Task: estimate the HSE result for the (010) surface of K3Zr(SO4)F5·H2O (P21/c) (ending in O (out of SO2) over H, O, SO (out of SO2), H, O, O, 2 K, F, K, ZrF2, F, F, F, F, ZrF2, K, F, 2 K, O, O, H and SO2, from the bulk band edges).
Answer: ionization energy 8.53 eV

Q: What does r²SCAN+rVV10 with HSE06 band edges give for interstitial H in Tl2HfSe3 (P21/m) (in the growth that favours it most)?
A: The formation energy with Fermi level in mid gap is 1.45 eV.

Task: estimate the r²SCAN+rVV10 result for rhombohedral Nb1 Se2 (R-3m, rhombohedral).
Answer: layer net moment 0.43 μB per formula unit, layer thickness between outermost nuclei 3.29 Å, layer strain when freed 0.4 %, layer spacing in the crystal 6.45 Å and shortest contact between layers 3.73 Å

Task: estimate the r²SCAN result for the (001) facet of monoclinic Bi1 O4 Y1 (P2/c, monoclinic) (top layer O, then O and YBi).
Answer: filled surface states above valence top 0.90 eV and tensile surface stress averaged over directions -0.9 N/m